Q: What does MACE-MPA-0 (machine-learned potential) give for Ti₇IrSi₈ in Pm (remark: without LO-TO splitting)?
A: The highest Γ-point phonon frequency is 392 cm-1.

Q: What does PBEsol0 give for GeTiO₄ in P3̄m1 (uniaxial strain ε = +2.25% along [112̄0])?
A: The computed E_gap is 5.4 eV.

Q: What does rev-vdW-DF2 give for Sn4AsF4Cl in Cm (+1% biaxial strain in the (010) plane)?
A: The ΔE vs. the undeformed cell is 0.267 meV atom⁻¹ and the avg. in-plane stress (+ = tension) is 0.478 GPa.

Task: estimate the DFT (PBE) result for La₂Ru₆SiGe₃ in P6̄m2 (under biaxial strain of -2.4% in the (0001) plane) (remark: doubtful).
Answer: ΔE vs. the undeformed cell 16.67 meV atom⁻¹